Calculated properties

With r2SCAN, we obtain for Ti<sub>9</sub>O<sub>2</sub>N<sub>4</sub> [P-3c1] a shear modulus μ of 138 GPa and an E of 345 GPa. With r2SCAN+U, we obtain for Mn7F16 [C2/m] a shear modulus μ of 27 GPa and an E of 72 GPa. Calculations on MgZnS<sub>2</sub> [P-4m2] with r2SCAN+rVV10 yield a shear modulus μ of 26 GPa and an E of 69 GPa. Calculations on ScCo<sub>2</sub>Sn<sub>2</sub> [Pmmn] with r2SCAN yield a shear modulus μ of 59 GPa and an E of 147 GPa. With r2SCAN+U, we obtain for Zn<sub>2</sub>Ni<sub>11</sub>O<sub>13</sub> [Immm] a shear modulus μ of 102 GPa and an E of 263 GPa. With r2SCAN, we obtain for Pt<sub>2</sub>AlO<sub>6</sub> [Pnnm] a shear modulus μ of 93 GPa and an E of 238 GPa. With r2SCAN+rVV10, we obtain for Y<sub>5</sub>Hg<sub>2</sub>Te<sub>2</sub> [Cmce] a shear modulus μ of 35 GPa and an E of 90 GPa. Calculations on Ba2YMn3O7 [Pmmm] with PBEsol yield a shear modulus μ of 75 GPa and an E of 190 GPa. With r2SCAN, we obtain for MnAl2Si [P21/c] a shear modulus μ of 85 GPa and an E of 209 GPa. Calculations on TiIrSi [Pnma] with r2SCAN yield a shear modulus μ of 112 GPa and an E of 288 GPa. Calculations on MgCdSi<sub>2</sub>P<sub>4</sub> [I-4] with r2SCAN+rVV10 yield a shear modulus μ of 40 GPa and an E of 103 GPa. Calculations on CaCd<sub>2</sub>ZnSe<sub>4</sub> [I-42m] with r2SCAN+rVV10 yield a shear modulus μ of 11 GPa and an E of 31 GPa. With r2SCAN, we obtain for KSbB<sub>2</sub>O<sub>6</sub> [Cc] a shear modulus μ of 34 GPa and an E of 87 GPa. With r2SCAN, we obtain for LaMnPN [P4/nmm] a shear modulus μ of 96 GPa and an E of 241 GPa. With r2SCAN+rVV10, we obtain for SrGeSe<sub>2</sub> [Pmc2<sub>1</sub>] a shear modulus μ of 27 GPa and an E of 68 GPa. Calculations on Sc3CuO [Cmcm] with r2SCAN yield a shear modulus μ of 54 GPa and an E of 140 GPa. Calculations on ScNi<sub>4</sub>In [F-43m] with r2SCAN yield a shear modulus μ of 71 GPa and an E of 185 GPa. Calculations on BeZnSi<sub>2</sub>As<sub>4</sub> [I-4] with r2SCAN yield a shear modulus μ of 56 GPa and an E of 135 GPa. Calculations on Pb2YSbO6 [C2/c] with r2SCAN yield a shear modulus μ of 58 GPa and an E of 148 GPa. Calculations on VCoSi [Pnma] with r2SCAN yield a shear modulus μ of 122 GPa and an E of 302 GPa. Calculations on CuIn<sub>2</sub>AsTe<sub>2</sub> [I-4m2] with r2SCAN yield a shear modulus μ of 24 GPa and an E of 62 GPa. Calculations on GdAuTe<sub>2</sub> [P-42<sub>1</sub>m] with r2SCAN+rVV10 yield a shear modulus μ of 24 GPa and an E of 61 GPa. With r2SCAN, we obtain for holmium orthoferrite (HoFeO<sub>3</sub>) [Pnma] a shear modulus μ of 90 GPa and an E of 234 GPa. With r2SCAN+rVV10, we obtain for Na2In2GeS6 [Cc] a shear modulus μ of 11 GPa and an E of 28 GPa.